Computed values

r2SCAN run on Ti₃MnCo₂ [P4/mmm, no. 123] finished: 3d orbital population per Ti atom (occupied states) = 2.9, occupied Ti 3d band center relative to the Fermi level = -2.11 eV, 3d orbital population per Mn atom (occupied states) = 6.0, occupied Mn 3d band center relative to the Fermi level = -1.39 eV, 3d orbital population per Co atom (occupied states) = 7.8, occupied Co 3d band center relative to the Fermi level = -2.43 eV